Computed values

* Pt on Si's site near the interface of pseudomorphic Si0.75Ge0.25 on Si(001), 1.9 Å into the Si from interface 1, at a site bonded to 4 Si: HSE06 (remark: one site in one model; this method missed its lab check) isotropic Pt-195 hyperfine coupling of the atom with the most spin (charge state -1) -251.5 MHz
* amorphous In-Ga-Zn oxide (In:Ga:Zn = 2:1:1), Ga atom (bonded to 5 O; 3.85 Å from the defect) at interstitial H (charge -1; as H on metal; nearest metals In at 1.8 Å, In at 1.9 Å, Zn at 2.7 Å, Zn at 3.0 Å and In at 3.2 Å): r²SCAN (remark: not checked against measurements; a learned potential made the glass; usually not the lowest form at this charge; without the cell's charged background, about 0.2 eV higher per unit of positive charge; with the core hole its sign may differ) initial-state Ga 1s binding-energy shift (relative to its element's mean in the defect-free film) -0.09 eV, initial-state Ga 1s binding-energy shift (relative to the same atom without the defect) 0.16 eV
* wet-etch step in which aqueous OH⁻ and N(CH₃)₄⁺ together break the Ge-Si bond of the SiGe model GeH₂(OH)-SiH₃, microsolvated by 3 additional H2O, c(preassociated etchant) = 1 mol/L, associative path: LC-ωPBE-D3(BJ)/SMD//B3LYP-D4 (remark: this method missed its lab check) Gibbs energy of the product complex relative to the separated reactants (25 °C) -2.6 kJ/mol
* bare monoclinic ZrO2(-111), C atom (in C9H21O3Ti; bonded to 3 H and C; one of 6 alike) of reacted Ti(OiPr)4 (split into C9H21O3Ti (on O and Zr) and C3H7O (on Zr)), coverage 0.56 per nm²: PBEsol ΔSCF on r²SCAN+rVV10 geometries (remark: its lab check passed, but had no case like this; other products may be lower) core-level C 1s binding energy (from the vacuum level of the adsorbate-free surface, calibrated to one measured line) 290.02 eV
* clean Mo(100) surface after addition of 1.3 S/nm², recoil ejection of S from the surface, S recoil perpendicular to and away from the surface, outermost site, 5 S–Mo surface bonds, cell area 0.79 nm², 0 K: r²SCAN (remark: this method missed its lab check on differences between elements' cohesive energies; r2SCAN probably overstates the slab's magnetism) frozen-atom removal energy (to take neutral S far away with every atom frozen) 6.94 eV
* amorphous In-Ga-Zn-O (In:Ga:Zn = 1:4:1), O atom (of those within 4 Å) whose 1s level changes most at an O vacancy (charge 0): LAK on r²SCAN geometries (remark: such values missed their lab check; a learned potential made the glass; some sites may ionize in a larger cell; some sites include a lasting rearrangement of the glass) size of the quadrupole coupling C_Q of ¹⁷O (mean over the 3 sites where it's bonded to 1 In, 1 Ga and 1 Zn) 4.76 MHz
* clean GaAs(110), etch step COF2(g) → COF (on 1 As) + F (on 1 Ga) (COF2 breaking its C-F bond), lateral cell size: 1.35 nm²: r²SCAN+rVV10 (remark: not checked against measurements; the path starts from an adduct; the saddle covers only a later part of the step) activation barrier (from the adsorbed state) 0.16 eV, transition-state energy (relative to the separated reactants) -0.34 eV, overall barrier (largest rise from any state to a later one) 0.16 eV
* amorphous In-Zn oxide (In:Zn = 2:1), O atom (bonded to 2 In and 2 Zn; 2.67 Å from the defect) at an O vacancy holding one H (charge +1; as H on metal; the missing O was bonded to 4 In; nearest metals In at 1.9 Å, In at 2.1 Å, In at 2.4 Å, In at 2.6 Å and In at 3.3 Å): HSE06 on r²SCAN geometries (remark: such values missed their lab check; a learned potential made the glass; the sign means little, as η is near 1) quadrupole coupling C_Q of ¹⁷O 3.49 MHz
* extra O atom at an interstitial site near the amorphous HfO₂/amorphous InGaZnO₄ interface, interface 1, 1.1 Å into a-InGaZnO₄, bonds to 1 Hf + 1 O + 1 Zn (q = +2) and to 2 In + 1 Zn (q = -2): HSE06 (remark: one site in one model; the glass itself may hold the carrier; includes a wider rearrangement of the stack; the defect moves or rebonds away from this site; not converged with the cell's size; this method missed its lab check) transition level above valence band of amorphous InGaZnO4 (-1/-2) 1.77 eV, transition level below conduction band of amorphous InGaZnO4 (-1/-2) 0.86 eV, transition level above valence band of amorphous HfO2 (-1/-2) 1.51 eV, transition level below conduction band of amorphous HfO2 (-1/-2) 4.05 eV
* initially bare TiN(100), after adding 8.4 Cl per nm², one impact of a neutral 25 eV Ar atom, incident along the normal, aimed at a point 0.1 Å from the highest atom, which is Cl, on a line that passes 0.10 Å from Cl 2.2 Å above the top and 0.10 Å from Ti at the top, slab at 0 K: r²SCAN molecular dynamics (remark: one trajectory, not a mean) kinetic energy of the atoms that stay (at the run's end, after 297 fs) 7.39 eV, gain in potential energy (at the run's end, after 297 fs) 7.39 eV, energy carried off by the damping that stands for the surrounding solid (at the run's end, after 297 fs) 8.29 eV
* OH-terminated amorphous InGaZnO₄ (6.9 OH nm⁻²), band of the symmetric Al-C stretch of CH3 bonded to Al (mixed with the rock of CH3 bonded to Al; one mode per cell) at the reacting site before the step O-H* + O-AlMe2* → (O)2AlMe* + CH4 (earlier: AlMe3 monomer binds at O-H and loses Me as CH4), slab model with a cell area of 1.2 nm²: GGA-PBEsol (remark: such values missed their lab check in r2SCAN+rVV10; one small patch, and a learned potential made the glass) harmonic wavenumber 572 cm-1
* cubic Sc₂O₃, interstitial Pt atom, each chemical potential set to the energy per atom of the pure element: r²SCAN with HSE06 band edges (remark: a lower state may be missing; not checked against measurements) formation energy with Fermi level in mid gap 5.45 eV, most stable charge with Fermi level in mid gap 0.00 e
* Mo diffusion along the coincidence interface of Ru(0001) with β-Si3N4(0001), 25:3 coincidence cell, rotation angle 30°, Si₃N₄ strained by 2.6% and 2.6%: GGA-PBEsol (remark: the same calculation in r2SCAN missed its lab check; an idealized interface) energy of the substitutional Mo above the most stable state of Mo there 0.00 eV, energy of the pair of substitutional Mo and a vacancy on Ru sites above the most stable state of Mo there 1.18 eV, energy of the Mo interstitial or interstitialcy above the most stable state of Mo there 1.73 eV
* the reaction Rh(C2H4)2(acac)* → Rh(C2H4)(acac)* + C2H4* on Rh(111) precovered with 1.3 acac per nm², 1.57 nm² cell, acac: acetylacetonate: optB88-vdW//rev-vdW-DF2 (remark: the same calculation in rev-vdW-DF2 missed its lab check on clean surfaces' barriers; DFT didn't follow the whole path; the clean surface's value is doubtful; it binds differently on the clean surface) energy of the transition state less that on the clean surface, both relative to the gas 0.26 eV
* amorphous In-Ga-Zn-O (In:Ga:Zn = 1:3:2), Ga atom (bonded to 4 O; 3.11 Å from the defect) at interstitial H (charge +1; as a hydroxyl; nearest metals Ga at 2.3 Å, Ga at 2.4 Å, Zn at 2.5 Å, Zn at 2.9 Å and Ga at 3.1 Å): r²SCAN (remark: not checked against measurements; a learned potential made the glass; includes a lasting rearrangement of the glass; without the cell's charged background, about 0.2 eV higher per unit of positive charge; with the core hole its sign may differ) initial-state Ga 1s binding-energy shift (relative to its element's mean in the defect-free film) -0.04 eV, initial-state Ga 1s binding-energy shift (relative to the same atom without the defect) 0.11 eV
* polar orthorhombic (Pca21) HfO₂ with Er on 6.25% of the cation sites and compensating vacancies on 1.56% of the O sites, (111) film with ε_xx = ε_yy = -2% in the film plane, one Hf₃₀Er₂O₆₃ SQS supercell, homogeneous reversal via space group Pbcm, O atoms traversing the cation planes: r²SCAN+rVV10 (remark: 4f levels left out) volume per cation site (at the transition state) 32.17 Å³, calculated band gap (at the transition state) 3.69 eV